First-principles data

Compound & Symmetry & Functional & Theoretical E_gap [eV] \\
\hline
Nb12SnGe3 & Fm-3 & r2SCAN & 0.00 \\